[r2SCAN] rubidium silver chromium iodide (Rb2AgCrI6) (space group P-3m1, no. 164), magnetic moments reversed on every other (10-10) plane: cell volume per atom = 40 A^3/atom
[PET-OMat-S (machine-learned potential)] Au2MgSiS3Se (space group Cm, no. 8): shear modulus (VRH average) = 14.50 GPa, Hill-averaged Young's modulus = 37.64 GPa, Poisson's ratio (Voigt–Reuss–Hill average) = 0.297, longitudinal sound speed in the polycrystalline material = 2.983 km s⁻¹, aggregate shear-wave velocity V_S = 1.602 km s⁻¹, Θ_D (elastic) = 187.8 K
[LDA] PbSrBiSbO6 (space group F-43m, no. 216): CBM effective mass = 0.33 m_0
[LDA] VSn3S7Se (space group P3m1, no. 156): total magnetic moment per atom = 0.1 μ_B/atom
[LDA] Mo-Pt compound MoPt3 (space group Pm-3m, no. 221), ε_biax = -1.5% in the (001) plane: total magnetic moment per atom = 0.0 μ_B/atom
[vdW-DF-cx] ZnMnF6 (space group P312): calculated electronic band gap = 2.0 eV
[r2SCAN] Sc-Co-Al compound Sc2Co2Al (space group Immm, no. 71): E_form = -0.4 eV per atom
[SCAN+rVV10] Ta-Au compound TaAu5 (space group Cmmm, no. 65): E_form = 0.0 eV per atom
[MACE-MPA-0 (machine-learned potential)] Ti-Mn-Fe-Pt compound TiMnFePt (space group F-43m, no. 216): longitudinal sound speed in the polycrystalline material = 4.784 km s⁻¹, aggregate shear-wave velocity V_S = 2.143 km s⁻¹, Θ_D (elastic) = 297.1 K
[SCAN+rVV10] ZrGe4SiN8 (space group I-4, no. 82): cell volume per atom = 12 A^3/atom
[MACE-MPA-0 (machine-learned potential)] ordered Sn0.1Ge0.9 (space group I-4m2, no. 119): cell volume per atom = 24 A^3/atom
[r2SCAN] Sr2CaCoS6 (space group P21/c): mean distance between the cobalt site and the 6 closest atoms = 2.335 Å
[PBEsol] ordered Ta2.75Nb0.25Cr (space group Pm-3m, no. 221): cell volume per atom = 16 A^3/atom
[PBEsol] uranium bismuth oxide (UBi2O6) (space group P-3m1, no. 164), +1.5% biaxial (0001) strain at constant perpendicular cell length: E_strained − E_unstrained = 6.858 meV atom⁻¹, mean biaxial stress (tension positive) = 5.169 GPa
[rMS-RPBEl] manganese iridium rhodium sulfide (Mn3IrRhS8) (space group Cm, no. 8), pressure: 4 GPa: calculated electronic band gap = 0.0 eV
[r²SCAN+D3(BJ)] C14H8CuP6O2 (space group P-1, no. 2), pressure: 3 GPa: DOS near E_F (about ±0.4 eV) = 0.089 states/eV per atom